Task: estimate the MACE-MPA-0+D3(BJ) (machine-learned potential) result for neutral selenium on the platinum site (next to 6 Se) in Pt2SnSSe5 [P3m1, #156] (36-atom supercell, referenced to the pure elements).
Answer: energy of formation 1.7 eV

Task: estimate the DFT-PBEsol result for neutral germanium on the silicon site in Ir2CaSiGe [P4/nmm, #129] (30-atom supercell, referenced to the pure elements).
Answer: energy of formation 0.8 eV

Q: What does DFT-HSE06 give for a neutral copper monovacancy (12-fold site) in Cu5Mg [P6/mmm, #191] (36-atom simulation cell, Cu-rich chemical potentials) (remark: doubtful: it includes the strain energy of another functional's geometry)?
A: The energy of formation is 0.8 eV.

Task: estimate the r2SCAN+SOC result for a neutral aluminum monovacancy in Al2Mo2Ti [P4/mbm, #127] (30-atom supercell, referenced to the pure elements).
Answer: energy of formation 3.2 eV

Q: What does PET-OMat-S (machine-learned potential) give for a neutral molybdenum monovacancy (next to 2 Ti) in Ir2Mo5Ti [P-4m2, #115] (32-atom supercell, referenced to the pure elements)?
A: The energy of formation is 1.9 eV.

Task: estimate the DFT (LDA) result for a neutral Se vacancy (site 3 of 3) in Mo2SSe3 [Pmm2] (48-atom cell, from the pure elements) (remark: doubtful: it includes the strain energy of another functional's geometry).
Answer: energy of formation 3.0 eV

Q: What does MACE-MPA-0 (machine-learned potential) give for a neutral tantalum monovacancy in PdTa3 [Pm-3n, #223] (32-atom simulation cell, Pd-rich chemical potentials)?
A: The energy of formation is 2.3 eV.

Task: estimate the r2SCAN+D4 result for neutral interstitial oxygen in Zn6S2SeTe3 [Cm, #8] (36-atom supercell, referenced to the pure elements).
Answer: energy of formation -0.4 eV

Task: estimate the DFT-PBEsol result for a neutral Au vacancy (5-fold site) in Ba2Au3InGa4 [P-4m2] (30-atom cell, from the pure elements).
Answer: energy of formation 1.9 eV

Q: What does optB88-vdW give for a neutral silicon monovacancy (site 11 of 11) in GeSi11C2 [Cm, #8] (28-atom supercell, referenced to the pure elements) (remark: doubtful: it includes the strain energy of another functional's geometry)?
A: The energy of formation is 2.2 eV.

Task: estimate the DFT-PBEsol result for neutral interstitial hydrogen in Zr4GeP2 [P21/m, #11] (28-atom supercell, referenced to the pure elements).
Answer: energy of formation -1.0 eV

Q: What does DFT-PBEsol give for neutral silver on the scandium site (8-fold site) in AlCuAg2Sc4 [R-3m, #166] (32-atom supercell, referenced to the pure elements)?
A: The energy of formation is 0.8 eV.

Task: estimate the DFT-r2SCAN result for a neutral magnesium interstitial in Au4MgBa2Ge3 [P-4m2, #115] (30-atom supercell, referenced to the pure elements).
Answer: energy of formation 1.0 eV

Task: estimate the DFT-PBEsol result for a neutral platinum monovacancy (site 1 of 2) in Pt3Fe2 [Fdd2, #43] (30-atom simulation cell, Pt-rich chemical potentials).
Answer: energy of formation 1.6 eV

Task: estimate the DFT-r2SCAN result for a neutral zinc interstitial in Zn2Cd3SSe4 [Cm, #8] (30-atom supercell, referenced to the pure elements).
Answer: energy of formation 2.3 eV

Q: What does DFT-HSE06 give for a neutral Pt vacancy (14-fold site) in Pt3NiAl4 [P4/mmm] (32-atom cell, from the pure elements) (remark: doubtful: it includes the strain energy of another functional's geometry)?
A: The energy of formation is 1.4 eV.

Task: estimate the SevenNet-0 (machine-learned potential) result for a neutral zinc monovacancy in ZnCa3O4 [Cmmm, #65] (32-atom supercell, referenced to the pure elements).
Answer: energy of formation 4.1 eV

Task: estimate the r2SCAN+SOC result for a neutral As interstitial in Ga8PAs4Sb3 [R3m] (48-atom cell, from the pure elements) (remark: doubtful: it includes the strain energy of another functional's geometry).
Answer: energy of formation 3.0 eV

Q: What does DFT-HSE06 give for a neutral vanadium interstitial in Sn2VTiS8 [C2/m, #12] (24-atom supercell, referenced to the pure elements) (remark: doubtful: it includes the strain energy of another functional's geometry)?
A: The energy of formation is -4.1 eV.

Q: What does r2SCAN+SOC give for a neutral calcium interstitial in Ir3Ti2Ca [P4/mmm, #123] (54-atom supercell, referenced to the pure elements) (remark: doubtful: it includes the strain energy of another functional's geometry)?
A: The energy of formation is 5.8 eV.

Q: What does DFT-r2SCAN give for a neutral arsenic monovacancy (site 1 of 2) in In4As3Sb [I-42m, #121] (32-atom supercell, referenced to the pure elements)?
A: The energy of formation is 2.8 eV.

Task: estimate the DFT-PBEsol result for a neutral silicon monovacancy (site 2 of 2) in NbSi4C5 [I-4m2, #119] (50-atom supercell, referenced to the pure elements) (remark: doubtful: the cell isn't fully relaxed).
Answer: energy of formation 4.6 eV

Q: What does DFT-r2SCAN give for neutral cobalt on the molybdenum site in CoIr2Mo [I4/mmm, #139] (32-atom supercell, referenced to the pure elements)?
A: The energy of formation is 1.2 eV.

Task: estimate the SevenNet-0 (machine-learned potential) result for a neutral oxygen monovacancy (site 1 of 4) in ThBaP2O8 [C2/c, #15] (48-atom supercell, referenced to the pure elements).
Answer: energy of formation 4.8 eV